{"compound": "the reaction Mo(OH)Cl4* → MoOCl4* + H* on Si-terminated tetragonal MoSi2(112)", "method": "RPBE//rev-vdW-DF2", "remark": "this method puts whole depositions too far uphill; the surface itself rearranges", "energy change of the surface reaction, each species adsorbed on its own [eV]": -0.22}
{"compound": "hydroxylated tetragonal SrTiO3(001), SrO-ended, with 3.3 OH that bridge two Sr and 3.3 lattice OH per nm²", "system": "etch step HF(g) → F (on 2 Sr) + H (on 1 OH) (HF splitting its H-F bond, starting over Sr and O), 1.21 nm² cell", "method": "ωB97M-V//r2SCAN+rVV10", "remark": "not checked against measurements; the surface is metastable, as it has a lower form", "energy change from the separated reactants to the product [eV]": -1.36, "reaction energy of the same dissociation from separated reactants to the lowest-energy product found (bonding may differ from the equation) [eV]": -1.84}
{"compound": "reaction Al(CH3CH(CH2)CH3)2(dmap)* → Al(CH3CH(CH2)CH3)(dmap)* + CH3CH(CH2)CH3* on Al-terminated θ-CuAl2(001)", "system": "dmap: 1-dimethylamino-2-propoxide", "method": "rev-vdW-DF2", "remark": "this method puts whole depositions too far uphill", "energy change of the surface reaction, each species adsorbed on its own [eV]": -0.36}
{"compound": "a-InGaZnO₄ with a surface OH coverage of 6.9 per nm²", "system": "reaction C3H9OSi* + H* → C3H10OSi at a full inhibitor layer of (dimethylamino)trimethylsilane (bound by SiMe3(NMe2) + H* → SiC3H9* + C2H7N; 3.4 per nm²), 1.16 nm² cell", "method": "ωB97M-V//r2SCAN+rVV10", "remark": "r2SCAN+rVV10 missed its lab check on layers' densities and losses; one patch of a glass that a learned potential made; the slab has a lower form", "ΔE_rxn to the adsorbed products [eV]": 1.39, "reaction energy with products at infinite separation [eV]": 2.98, "byproduct desorption energy, E_des [eV]": 1.59}
{"compound": "reaction Al(CH3)3* + CuCl* → Al(CH3)3Cl* + Cu* on Cu(111)", "method": "RPBE//rev-vdW-DF2", "remark": "this method puts whole depositions too far uphill", "energy change of the surface reaction, each species adsorbed on its own [eV]": 0.04}
{"compound": "the reaction HCHO* → HCO* + H* on Si-terminated CoSi2(111)", "method": "RPBE//rev-vdW-DF2", "remark": "not checked against measurements", "energy change of the surface reaction, each species adsorbed on its own [eV]": -0.12}
{"compound": "methylated amorphous SiO₂ with 2.8 Si-CH₃/nm² and 1.4 OH/nm² (model of SiOCH)", "system": "reaction O-H* + Ru(EtCp)2 → O-Ru(EtCp)* + EtCpH (Ru(EtCp)2 = bis(ethylcyclopentadienyl)ruthenium) at a full inhibitor layer of benzoic acid (bound by PhCOOH + OH* → C7H5O2* + H2O; 0.7 per nm²), 1.45 nm² cell", "method": "optB88-vdW//r2SCAN+rVV10", "remark": "not checked against measurements; one patch of a glass that a learned potential made; the separated products may be too high; the slab may have a lower form", "energy of the separated products relative to the separated reactants [eV]": 2.01}
{"compound": "reaction H2* → 2 H* on Ni-terminated δ-Ni2Si(100) (axes b < a < c)", "method": "rev-vdW-DF2", "remark": "not checked against measurements", "energy change of the surface reaction, each species adsorbed on its own [eV]": 0.04}
{"compound": "surface dissociation step CH₃CN* + * → CH₃C* + N* on Al/Ni-terminated NiAl(110)", "method": "optB88-vdW//rev-vdW-DF2", "remark": "not checked against measurements", "energy change of the surface reaction, each species adsorbed on its own [eV]": 0.18}
{"compound": "pristine Co(0001)", "system": "reaction MoO2Cl2 → MoOCl2* + O* at a full inhibitor layer of acetylacetone (enol) (bound by Hacac → C5H7O2* + ½ H2; 2.7 per nm²), less one molecule per cell,, 1.47 nm² cell", "method": "r2SCAN+rVV10", "remark": "not checked against measurements", "reaction energy from the separated reactants to the adsorbed products [eV]": -2.06}
{"compound": "dissociation of adsorbed SiH₃ into adsorbed SiH₂ and an adsorbed H atom on Si-terminated MnP-type RhSi(011) (axes b < a < c)", "method": "RPBE//rev-vdW-DF2", "remark": "not checked against measurements", "energy change of the surface reaction, each species adsorbed on its own [eV]": -0.10}
{"compound": "loss of one N(CH₃)₂ ligand from Al(N(CH₃)₂)3F* to form Al(N(CH₃)₂)2F* + N(CH₃)₂* on the Al-terminated Al₃Ti(110) facet", "method": "r2SCAN+rVV10//rev-vdW-DF2", "remark": "this method puts whole depositions too far uphill", "energy change of the surface reaction, each species adsorbed on its own [eV]": -0.99}
{"compound": "β-Si3N4(0001) with 6.0 OH and 6.0 NH per nm²", "system": "etch step (*N)SiF3 + HF(g) + NH3(g) → *NH + NH3(g) + SiF4(g) (HF breaking the last Si-N back bond, with NH3 as the proton's relay; once the site has reacted with 2 HF), 1.50 nm² cell", "method": "rev-vdW-DF2//r2SCAN+rVV10", "remark": "not checked against measurements; the surface is metastable, as it has a lower form", "energy of the separated products relative to the separated reactants [eV]": -0.58, "ΔEr for the most favorable site identified (isolated reactants → isolated products) [eV]": -0.70, "ΔE (separated reactants → adsorbed products) [eV]": -1.48, "energy required to desorb both gaseous products [eV]": 0.90}
{"compound": "dissociation of adsorbed cyclo[CCH(O)CHCHCHCH₂] into cyclo[CCH(O)CHCHCHCH]* and H* on Rh(211)", "method": "r2SCAN+rVV10//rev-vdW-DF2", "remark": "not checked against measurements; the slab's lower magnetic state isn't used", "energy change of the surface reaction, each species adsorbed on its own [eV]": -0.35}
{"compound": "surface reaction cyclo[C(C(CH₂)₂)CH(O)CHC(CH)CHCH](a) → cyclo[C(C(CH₂)₂)CH(O)CHC(C)CHCH](a) + H(a) on the Ru(0001) facet", "method": "RPBE//rev-vdW-DF2", "remark": "not checked against measurements", "energy change of the surface reaction, each species adsorbed on its own [eV]": -0.23}
{"compound": "otherwise H-covered Si0.25Ge0.75(001)-2×1, strained to the lattice of Si (−3.0%)", "system": "reaction Cl* + H* → HCl(g) (recombinative desorption) at the two atoms of one dimer (Si-Cl and Si-H), 2.36 nm² cell", "method": "HSE06-D3(BJ)//r2SCAN+rVV10", "remark": "not checked against measurements; one random arrangement of the alloy", "reaction energy with products at infinite separation [eV]": 2.98}
{"compound": "OH-terminated amorphous HfO₂ (6.7 groups/nm²) bearing Ru(dmbd)(CO)₂* formed from Ru(dmbd)(CO)₃ by CO elimination", "system": "reaction Ru(dmbd)(CO)2* + H2 → Ru(dmbd)(CO)2(H2) (which leaves the surface), 1.19 nm² cell", "method": "HSE06-D3(BJ)//r2SCAN+rVV10", "remark": "not checked against measurements; one patch of a glass that a learned potential made; the precursor's own reaction is doubtful; the reference surface relaxed to a lower form", "reaction energy from the separated reactants to the adsorbed products [eV]": -0.30, "energy of the separated products relative to the separated reactants [eV]": 0.93, "byproduct desorption energy, E_des [eV]": 1.23}
{"compound": "the reaction CH3CH2CH* → CH3CH2C* + H* on Sc/Si-terminated ScSi(010) (axes c < a < b)", "method": "optB88-vdW//rev-vdW-DF2", "remark": "not checked against measurements; the program warned about an electronic state", "energy change of the surface reaction, each species adsorbed on its own [eV]": -0.24}
{"compound": "dissociation of adsorbed SiClOC(CH₃)(CHC(CH₃)(O)) into adsorbed SiOC(CH₃)(CHC(CH₃)(O)) and an adsorbed Cl atom on the Si-terminated (111) surface of NiSi₂", "method": "r2SCAN+rVV10//rev-vdW-DF2", "remark": "not checked against measurements", "energy change of the surface reaction, each species adsorbed on its own [eV]": 0.02}
{"compound": "amorphous Ta2O5", "system": "reaction Ta-O + NH3 → Ta-NH2 + H-O of one molecule with one Ta-O bond, lowest found in a search over such bonds", "method": "r2SCAN+rVV10", "remark": "this method missed its lab check on reaction energies; a learned potential made the glass; the search is unsure in glasses with a metal; the attacked bond doesn't fully break", "overall reaction energy from the free gas molecule and guest-free glass to the product (negative if downhill) [eV]": -0.66}
{"compound": "bimolecular surface reaction of Al(CH₃)₂ and MoO₂Cl₂ adsorbates to Al(CH₃)₂Cl and MoO₂Cl adsorbates on the (110) face of molybdenum", "method": "RPBE//rev-vdW-DF2", "remark": "this method puts whole depositions too far uphill", "energy change of the surface reaction, each species adsorbed on its own [eV]": 0.04}
{"compound": "reaction C2* → 2 C* on Co/Si-terminated CoSi(100) precovered with 15.4 Si per nm²", "system": "1.17 nm² cell", "method": "rev-vdW-DF2", "remark": "not checked against measurements; the surface itself rearranges", "energy change of the surface reaction, each species adsorbed on its own [eV]": -0.78}
{"compound": "otherwise hydrogen-covered GaN(0001) surface", "system": "reaction Al(CH3)3(g) + NH2* → NH(Al(CH3)2)* + CH4(g) (exchange with a surface group; the two bonds swap partners) at a surface Ga atom, H on three top atoms in four, a neighbouring Ga bears H, 1.05 nm² cell", "method": "r2SCAN+rVV10", "remark": "not checked against measurements; other bonds change too; the surface rearranged as it relaxed", "overall reaction energy, from separated reactants to separated products [eV]": -1.90, "ΔE_rxn from the separated reactants to the adsorbed products, prior to desorption [eV]": -2.02, "E_des (product) [eV]": 0.12}
{"compound": "the reaction CHC* → C2* + H* on Ru/Si-terminated CsCl-type RuSi(110)", "method": "optB88-vdW//rev-vdW-DF2", "remark": "not checked against measurements", "energy change of the surface reaction, each species adsorbed on its own [eV]": 0.74}
{"compound": "native oxide of molybdenum, modeled as amorphous MoO₃ with 4.1 OH per nm²", "system": "reaction OH* + H2 → H* + H2O, 1.46 nm² cell", "method": "optB88-vdW//r2SCAN+rVV10", "remark": "not checked against measurements; one patch of a glass that a learned potential made; other bonds change too", "energy of the separated products relative to the separated reactants [eV]": 1.97, "byproduct desorption energy, E_des [eV]": 0.88}
{"compound": "the reaction Zn(N(CH3)2)(C2H5)* → Zn(N(CH3)2)* + C2H5* on W(110)", "method": "optB88-vdW//rev-vdW-DF2", "remark": "this method puts whole depositions too far uphill", "energy change of the surface reaction, each species adsorbed on its own [eV]": -0.57}
{"compound": "iodine transfer from adsorbed TaI₃ to the N-terminated ε-TaN(101̄1) surface to form adsorbed TaI₂", "method": "rev-vdW-DF2", "remark": "this method puts whole depositions too far uphill", "energy change of the surface reaction, each species adsorbed on its own [eV]": -0.19}
{"compound": "Si(111) with one H bonded to every outermost Si atom", "system": "etch step (*Si)SiH(OH)2 + H(g) → *Si• + SiH2(OH)2(g) (H• breaking the last Si-Si back bond), 1.15 nm² cell", "method": "HSE06-D3(BJ)//r2SCAN+rVV10", "remark": "not checked against measurements", "net reaction energy including product desorption, relative to the separated reactants [eV]": -0.80, "ΔE_rxn (separated reactants → adsorbed products, before desorption) [eV]": -1.18, "reaction energy of the product desorption step [eV]": 0.38}
{"compound": "the reaction CH3CHCH* → CH3CCH* + H* on Si-terminated C49-TiSi2(021) (axes a < c < b)", "method": "RPBE//rev-vdW-DF2", "remark": "not checked against measurements", "energy change of the surface reaction, each species adsorbed on its own [eV]": 0.38}
{"compound": "the reaction MoCl4* + SiCl3* → MoCl3* + SiCl4* on Si-terminated Mo3Si(110)", "method": "RPBE//rev-vdW-DF2", "remark": "this method puts whole depositions too far uphill", "energy change of the surface reaction, each species adsorbed on its own [eV]": 0.35}
{"compound": "the reaction CH2CHC(O)CHCCHC* → CHCHC(O)CHCCHC* + H* on Ni(111)", "method": "rev-vdW-DF2", "remark": "not checked against measurements", "energy change of the surface reaction, each species adsorbed on its own [eV]": 0.08}
{"compound": "decomposition of adsorbed CHCCHCHC to adsorbed CCHCHC and adsorbed CH on the Ir(111) surface", "method": "r2SCAN+rVV10//rev-vdW-DF2", "remark": "not checked against measurements", "energy change of the surface reaction, each species adsorbed on its own [eV]": -0.66}